Calculated properties

formula	case	theory	remark	result
amorphous InGaZnO4	O atom (neighbours Ga at 1.84 Å (which has 4 O), Ga at 1.89 Å (5 O), In at 2.14 Å (6 O)), defect-free, quenched sample 7, 1 eV broadening, energy scale calibrated to ZnO's measured peak	r2SCAN with half a core hole	such values missed their lab check; a learned potential made the glass	onset of the O K-edge absorption (where the cross-section reaches 0.25 Mb) 532.71 eV; centroid of the O K-edge absorption (over 528 to 548 eV) 538.99 eV; peak energy of the O K-edge absorption (1st of 3 peaks) 535.5 eV; peak energy of the O K-edge absorption (2nd of 3 peaks) 538.0 eV; peak energy of the O K-edge absorption (3rd of 3 peaks) 541.4 eV
amorphous InGaZnO_x (In/Ga/Zn molar ratio 1/3/2)	O atom (neighbours Ga at 1.83 Å (which has 4 O), Zn at 1.92 Å (4 O), Zn at 1.92 Å (4 O); 3.5 Å from the defect) at an O vacancy (charge 0; the missing O was bonded to 2 In and 1 Ga; nearest metals Ga at 1.6 Å, In at 1.7 Å, In at 2.2 Å, Zn at 2.7 Å and Ga at 2.7 Å), broadening of 1 eV, energy axis shifted so the ZnO peak matches experiment	LAK with a full core hole on r2SCAN geometries	such values missed their lab check; a learned potential made the glass	onset of the O K-edge absorption (where the cross-section reaches 0.25 Mb) 532.24 eV; centroid of the O K-edge absorption (over 528 to 548 eV) 538.69 eV; peak energy of the O K-edge absorption (1st of 4 peaks) 534.6 eV; peak energy of the O K-edge absorption (2nd of 4 peaks) 536.4 eV; peak energy of the O K-edge absorption (3rd of 4 peaks) 541.9 eV; peak energy of the O K-edge absorption (4th of 4 peaks) 545.1 eV
non-crystalline In-Zn oxide of metal composition In:Zn = 1:1	O atom (neighbours Zn at 1.87 Å (which has 4 O), Zn at 1.91 Å (4 O), In at 2.00 Å (5 O)), pristine, quenched model 1, 1 eV broadening, energies calibrated against the measured ZnO peak	r2SCAN with a full core hole	such values missed their lab check; a learned potential made the glass	onset of the O K-edge absorption (where the cross-section reaches 0.25 Mb) 531.38 eV; centroid of the O K-edge absorption (over 528 to 548 eV) 538.63 eV; peak energy of the O K-edge absorption (1st of 4 peaks) 533.5 eV; peak energy of the O K-edge absorption (2nd of 4 peaks) 535.4 eV; peak energy of the O K-edge absorption (3rd of 4 peaks) 537.8 eV; peak energy of the O K-edge absorption (4th of 4 peaks) 540.5 eV
amorphous In-Ga-Zn oxide (In:Ga:Zn = 3:1:1)	O atom (neighbours In at 2.03 Å (which has 4 O), In at 2.11 Å (6 O), In at 2.11 Å (6 O)), defect-free, quenched sample 3, 1 eV broadening, energy scale calibrated to ZnO's measured peak	LAK with a full core hole on r2SCAN geometries	such values missed their lab check; a learned potential made the glass	onset of the O K-edge absorption (where the cross-section reaches 0.25 Mb) 531.16 eV; centroid of the O K-edge absorption (over 528 to 548 eV) 538.10 eV; peak energy of the O K-edge absorption (1st of 4 peaks) 533.1 eV; peak energy of the O K-edge absorption (2nd of 4 peaks) 535.5 eV; peak energy of the O K-edge absorption (3rd of 4 peaks) 537.4 eV; peak energy of the O K-edge absorption (4th of 4 peaks) 546.4 eV
amorphous InGaZnO_x (In/Ga/Zn molar ratio 1/3/6)	O atom (of a hydroxyl; neighbours Zn at 2.03 Å (which has 4 O), Zn at 2.11 Å (5 O), In at 2.28 Å (5 O); H at 1.002 Å; 1.0 Å from the defect) at interstitial H (charge +1; as a hydroxyl; nearest metals Zn at 2.4 Å, Zn at 2.5 Å, Zn at 2.7 Å, Ga at 2.9 Å and In at 2.9 Å), broadening of 1 eV, energy axis shifted so the ZnO peak matches experiment	LAK with a full core hole on r2SCAN geometries	such values missed their lab check; a learned potential made the glass	onset of the O K-edge absorption (where the cross-section reaches 0.25 Mb) 533.70 eV; centroid of the O K-edge absorption (over 528 to 548 eV) 539.14 eV; peak energy of the O K-edge absorption (1st of 3 peaks) 536.5 eV; peak energy of the O K-edge absorption (2nd of 3 peaks) 538.4 eV; peak energy of the O K-edge absorption (3rd of 3 peaks) 543.3 eV
amorphous InGaZnO_x (In/Ga/Zn molar ratio 10/1/1)	mean spectrum of 8 random O atoms, pristine, quenched model 2, 1 eV broadening, energies calibrated against the measured ZnO peak	LAK with a full core hole on r2SCAN geometries	such values missed their lab check; a learned potential made the glass	onset of the O K-edge absorption (where the cross-section reaches 0.25 Mb) 531.42 eV; centroid of the O K-edge absorption (over 528 to 548 eV) 538.18 eV; peak energy of the O K-edge absorption (1st of 2 peaks) 533.6 eV; peak energy of the O K-edge absorption (2nd of 2 peaks) 537.9 eV
amorphous In-Ga-Zn oxide (In:Ga:Zn = 5:1:3)	O atom (neighbours Zn at 1.95 Å (which has 4 O), Ga at 2.06 Å (5 O), In at 2.10 Å (5 O), In at 2.34 Å (6 O)), defect-free, quenched sample 4, 1 eV broadening, energy scale calibrated to ZnO's measured peak	r2SCAN with half a core hole	such values missed their lab check; a learned potential made the glass	onset of the O K-edge absorption (where the cross-section reaches 0.25 Mb) 531.80 eV; centroid of the O K-edge absorption (over 528 to 548 eV) 538.64 eV; peak energy of the O K-edge absorption (1st of 3 peaks) 534.7 eV; peak energy of the O K-edge absorption (2nd of 3 peaks) 538.2 eV; peak energy of the O K-edge absorption (3rd of 3 peaks) 544.3 eV
amorphous In-Ga-Zn oxide (In:Ga:Zn = 3:1:2)	O atom (neighbours Zn at 1.98 Å (which has 4 O), In at 2.16 Å (5 O), In at 2.17 Å (6 O), In at 2.59 Å (5 O)), defect-free, quenched sample 2, 1 eV broadening, energy scale calibrated to ZnO's measured peak	r2SCAN with a full core hole	such values missed their lab check; a learned potential made the glass	onset of the O K-edge absorption (where the cross-section reaches 0.25 Mb) 531.16 eV; centroid of the O K-edge absorption (over 528 to 548 eV) 538.40 eV; peak energy of the O K-edge absorption (1st of 2 peaks) 536.9 eV; peak energy of the O K-edge absorption (2nd of 2 peaks) 545.8 eV